Computed values

HCO on the (111) surface of rhodium precovered with 11.9 fluorine atoms per nm², simulation cell of 1.01 nm² in the surface plane | r2SCAN+rVV10//rev-vdW-DF2 (remark: the same calculation in rev-vdW-DF2 missed its lab check on clean surfaces; an adsorbed state may be short-lived; the slab's lower magnetic state isn't used) | formation energy (against CH4(g), H2O(g) and H2(g)): 2.16 eV | change in adsorption energy from the clean surface (positive if weaker): 0.88 eV
N_i near the SiO2/Si3N4 interface, 1.7 Å into the amorphous SiO2 from interface 1, bonded to 3 Si at charge +1, bonded to 2 Si at charge -3, Fermi level at the VBM of amorphous Si3N4, against N2 molecules | HSE06 (remark: one site in one model; includes a wider rearrangement of the stack; its depth differs with its charge; not checked against measurements) | formation energy (charge -1): 5.07 eV
near-interface oxygen vacancy in a-Y2O3/a-SiO2, d = 4.3 Å into a-Y2O3 from interface 1, 3 Y nearest neighbors, EF − EV(a-Y2O3) = 0, O2-molecule chemical potential | HSE06 (remark: one site in one model; not checked against measurements) | formation energy (charge +1): 2.06 eV | formation energy (charge 0): 6.33 eV
Sn on Si's site near the interface of pseudomorphic Si0.75Ge0.25 on Si(001), 2.0 Å into the Si from interface 1, at a site bonded to 4 Si, Fermi level at the VBM of Si0.75Ge0.25, against grey Sn and Si | HISS (remark: one site in one model; a hybrid's energy for a metal is a doubtful reference; not checked against measurements) | formation energy (charge 0): 0.54 eV
O vacancy near the interface of amorphous SiO2 on monolayer MoS2, in a-SiO2, 4.1 Å from interface 1, site bonded to 2 Si, EF at the monolayer MoS2 VBM, referenced to molecular O2 | r2SCAN+rVV10 (remark: one site in one model; includes a wider rearrangement of the stack; not checked against measurements) | formation energy (charge +2): 6.79 eV
Al(N(CH3)2) adsorbed on Al/Ru-terminated RuAl(110) | optB88-vdW//rev-vdW-DF2 (remark: the same calculation in rev-vdW-DF2 missed its lab check) | formation energy (against Al(s), CH4(g), NH3(g) and H2(g)): -0.12 eV
interstitial-type O defect near the boundary of non-crystalline Al2O3 on non-crystalline InGa3Zn2O8, 2.2 Å into the amorphous InGa3Zn2O8 from interface 1, bonded to 1 Al + 1 In + 1 Zn at charge +2, bonded to 2 Al + 1 Ga + 1 Zn at charge -2, Fermi level at the VBM of amorphous InGa3Zn2O8, against O2 molecules | r2SCAN (remark: one site in one model; not converged with the cell's size; its depth differs with its charge; not checked against measurements) | formation energy (charge -1): 2.40 eV
O adatom on Ru(0001) with a preadsorbed N,N′-dimethylacetamidinate coverage of 1.9 nm⁻², 1.59 nm² cell, Me-amd: N,N'-dimethylacetamidinate | r2SCAN+rVV10//rev-vdW-DF2 (remark: the same calculation in rev-vdW-DF2 missed its lab check on clean surfaces) | formation energy (against H2O(g) and H2(g)): -0.70 eV
interstitial O near the interface of SiO2 with the ±c faces of 4H-SiC, 0.6 Å into the amorphous SiO2 from interface 2, the C face, (000-1), of 4H-SiC against SiO2, bonded to 2 Si at charge 0, bonded to 2 Si at charge -2, Fermi level at the VBM of 4H-SiC, against O2 molecules | r2SCAN (remark: one site in one model; the defect moves or rebonds away from this site; not checked against measurements) | formation energy (charge 0): -2.24 eV
adsorbed SiH3SiH2 on tetragonal MoSi2(112) (Si termination, 16.9 F/nm² preadsorbed), simulation cell of 1.24 nm² in the surface plane | r2SCAN+rVV10//rev-vdW-DF2 (remark: the same calculation in rev-vdW-DF2 missed its lab check on clean surfaces; the surface itself rearranges; the layer rearranges into a higher form than its reference, and a lower one may exist; the layer has a lower arrangement that the search missed; may include a further rebuilding of the surface) | formation energy (against SiH4(g) and H2(g)): 0.28 eV | change in adsorption energy from the clean surface (positive if weaker): 1.24 eV
hydrogen interstitial in a-InGaZnO4, mean over 4 sites with 2 In around the hydroxyl's O, Fermi level at the conduction band minimum, against ½H2 | HSE06 (remark: a learned potential made the glass; not checked against measurements) | formation energy (charge +1): -0.89 eV
cyclo[CH2CH2CH2CH2CH2CH2CH2CH]/η2-CuAl(001), Al/Cu termination, axes b < c < a | rev-vdW-DF2 (remark: this method missed its lab check) | formation energy (against CH4(g) and H2(g)): 5.11 eV
Ir(C2H4)2Cp adsorbed on Ir(111) precovered with 7.4 O per nm², 1.61 nm² cell | RPBE//rev-vdW-DF2 (remark: the same calculation in rev-vdW-DF2 missed its lab check on clean surfaces) | formation energy (against Ir(C2H4)2Cp(g)): 0.23 eV | change in adsorption energy from the clean surface (positive if weaker): -0.11 eV
OH* on Al/Cu-terminated θ-CuAl2(101) | rev-vdW-DF2 (remark: this method missed its lab check) | formation energy (against H2O(g) and H2(g)): -1.19 eV
O adatom on Ni-terminated δ-Ni2Si(100) (b < a < c setting) with 5.7 CO nm⁻² preadsorbed, simulation cell of 1.05 nm² in the surface plane | r2SCAN+rVV10//rev-vdW-DF2 (remark: the same calculation in rev-vdW-DF2 missed its lab check on clean surfaces) | formation energy (against H2O(g) and H2(g)): -0.32 eV | change in adsorption energy from the clean surface (positive if weaker): 0.03 eV
Zn on Hf's site near the interface of amorphous HfO2 on amorphous InGa3Zn2O8, 1.0 Å into the amorphous HfO2 from interface 1, at a site bonded to 5 O, Fermi level at the VBM of amorphous InGa3Zn2O8, against hcp Zn and hcp Hf | HSE06 (remark: one site in one model; a hybrid's energy for a metal is a doubtful reference; not checked against measurements) | formation energy (charge +1): 6.88 eV | formation energy (charge 0): 8.44 eV | formation energy (charge -1): 11.02 eV
Cl_O defect in a-Ga-Zn-O (Ga/Zn = 1/1), relative to half a molecule each of Cl2 and O2, electron chemical potential at the CBM, O site with original nearest neighbours Ga at 1.85, 1.89 Å and Zn at 1.97 Å | r2SCAN (remark: a learned potential made the glass; not checked against measurements; one site in one model) | formation energy (charge +1): 1.95 eV
interstitial-type O defect near the boundary of non-crystalline HfO2 on non-crystalline InGaZn4O7, a-HfO2, 0.1 Å from interface 2, 1 O (q = +2) or 2 Hf + 1 In (q = -2) neighbors, EF at a-InGaZn4O7 VBM, chemical potential from the O2 molecule | HSE06 (remark: one site in one model; the defect moves or rebonds away from this site; not converged with the cell's size; not checked against measurements) | formation energy (charge -2): 4.23 eV
V_Ga near the interface of Al2O3 with the As-terminated (001) face of In0.5Ga0.5As, 2.4 Å into the In0.5Ga0.5As from interface 2, the lower As-terminated (001) face of In0.5Ga0.5As against Al2O3, at a site bonded to 4 As, Fermi level at the VBM of In0.5Ga0.5As, against α-Ga | HSE06 (remark: one site in one model; the defect moves or rebonds away from this site; not converged with the cell's size; a hybrid's energy for a metal is a doubtful reference; not checked against measurements) | formation energy (charge +3): 1.28 eV | formation energy (charge +2): 1.88 eV | formation energy (charge -1): 2.79 eV
SiH2Cl adsorbed on CsCl-type RuSi(110), Ru/Si termination, O precoverage 12.3 nm⁻², simulation cell of 0.97 nm² in the surface plane | RPBE//rev-vdW-DF2 (remark: the same calculation in rev-vdW-DF2 missed its lab check on clean surfaces; the surface itself rearranges; the layer rearranges into a lower form than its reference; the search may have missed a lower arrangement of the layer; may include a further rebuilding of the surface) | formation energy (against SiH4(g), HCl(g) and H2(g)): -0.05 eV | change in adsorption energy from the clean surface (positive if weaker): 1.46 eV
interstitial H near the interfaces of the Si(110)/SiO2/HfO2 stack, 6.5 Å into the Si from interface 1, the upper (110) face of Si against SiO2, bonded to 2 Si at charge +1, bonded to 1 Si at charge -1, Fermi level at the VBM of Si, against H2 molecules | HISS (remark: one site in one model; not checked against measurements) | formation energy (charge +1): 0.68 eV | formation energy (charge 0): 1.93 eV | formation energy (charge -1): 2.81 eV
near-interface V_O at Si(001)/SiO2, interface model 3, depth 5.6 Å from interface 1 into amorphous SiO2, site bonded to 2 Si, EF at VBM(Si), relative to gas-phase O2 molecules | r2SCAN (remark: one site in one model; includes a wider rearrangement of the stack; not converged with the cell's size; not checked against measurements) | formation energy (charge +2): 7.04 eV
Al(N(CH3)2)2(C5H5) on the Al-terminated (100) facet of NiAl | r2SCAN+rVV10//rev-vdW-DF2 (remark: the same calculation in rev-vdW-DF2 missed its lab check; an adsorbate's ring lies on the surface, and has nearly left its metal) | formation energy (against Al(N(CH3)2)2Cp(g)): -4.56 eV | formation energy (against Al(s), CH4(g), NH3(g) and H2(g)): 5.89 eV
atom of hydrogen bound to the silicon-terminated (110) face of Mo3Si already covered with 5.9 oxygen atoms per square nanometer, simulation cell of 1.35 nm² in the surface plane | rev-vdW-DF2 (remark: this method missed its lab check on clean surfaces) | formation energy (against H2(g)): -0.05 eV | change in adsorption energy from the clean surface (positive if weaker): 0.04 eV
AlHF on the Al-terminated (110) surface of D0₂₃ ZrAl3 | RPBE//rev-vdW-DF2 (remark: the same calculation in rev-vdW-DF2 missed its lab check) | formation energy (against Al(s) and HF(g)): -1.72 eV
SiI3 on (010)-oriented NiSi with a mixed Ni/Si terminating layer (crystal axes chosen so that b < a < c) | RPBE//rev-vdW-DF2 (remark: the same calculation in rev-vdW-DF2 missed its lab check; an adsorbate has partly split; some starts fell apart, so it may be short-lived) | formation energy (against HI(g), SiH4(g) and H2(g)): -2.22 eV
interstitial H atom near the interface of a GeO2 layer on Ge(110), 5.6 Å into the amorphous GeO2 from interface 2, bonded to 1 O at charge +1, bonded to 1 O at charge -1, Fermi level at the VBM of Ge, against H2 molecules | r2SCAN (remark: one site in one model; its rebonding leaves an atom further out short of a bond; the H stays a proton, with its electrons on the stack's own atoms; not checked against measurements) | formation energy (charge 0): 0.75 eV | formation energy (charge -1): 1.29 eV
interstitial H defect in the near-interface region of an amorphous HfO2/monolayer WSe2 stack, 5.6 Å into the amorphous HfO2 from interface 2, bonded to 1 O at charge +1, bonded to 3 Hf at charge -1, Fermi level at the VBM of monolayer WSe2, against H2 molecules | r2SCAN+rVV10 (remark: one site in one model; not checked against measurements) | formation energy (charge +1): -0.63 eV | formation energy (charge 0): 2.40 eV | formation energy (charge -1): 2.00 eV
F_O defect in a-Ga-Zn-O (Ga/Zn = 5/1), O site, d(Ga–O) = 1.84, 1.88, 1.90 Å in the defect-free cell, EF = E_CBM, chemical potentials from ½F2 and ½O2 | DD-PBE0 (remark: a learned potential made the glass; not checked against measurements; one site in one model) | formation energy (charge +1): 0.79 eV
interstitial-type O defect near the boundary of non-crystalline ZrO2 on non-crystalline Al2O3, 5.3 Å into the amorphous ZrO2 from interface 1, bonded to 1 O + 2 Zr at charge +2, bonded to 3 Zr at charge -2, Fermi level at the VBM of amorphous ZrO2, against O2 molecules | HSE06 (remark: one site in one model; not converged with the cell's size; its depth differs with its charge; not checked against measurements) | formation energy (charge -1): 3.18 eV | formation energy (charge -2): 4.10 eV
N_O near the Al2O3/Al0.25Ga0.75N(0001) interface, 1.7 Å into the amorphous Al2O3 from interface 2, the N face, (000-1), of Al0.25Ga0.75N against Al2O3, at a site bonded to 3 Al, Fermi level at the VBM of Al0.25Ga0.75N, against N2 molecules and O2 molecules | HSE06 (remark: one site in one model; a lower electronic state wasn't relaxed; includes a wider rearrangement of the stack; not converged with the cell's size; not checked against measurements) | formation energy (charge +3): 3.61 eV
Rh(CO) adsorbed on silicon-terminated RhSi(011) with the MnP structure (lattice axes b < a < c) and a precoverage of 2.5 Cl per nm², simulation cell of 1.58 nm² in the surface plane | rev-vdW-DF2 (remark: this method missed its lab check on clean surfaces) | formation energy (against Rh(s), CH4(g), H2O(g) and H2(g)): 1.27 eV | change in adsorption energy from the clean surface (positive if weaker): -0.06 eV